## Co1 Ge2 Pd1 (Pmc21, #26)
DFT (r2SCAN) results
n(Co 3d) per atom summed over filled states: 8.0
centre of gravity of the occupied Co 3d states with respect to the Fermi energy: -2.02 eV
n(Pd 4d) per atom summed over filled states: 9.2
centre of gravity of the occupied Pd 4d states with respect to the Fermi energy: -3.93 eV
n(Ge 4s) per atom summed over filled states: 1.5
centre of gravity of the occupied Ge 4s states with respect to the Fermi energy: -8.98 eV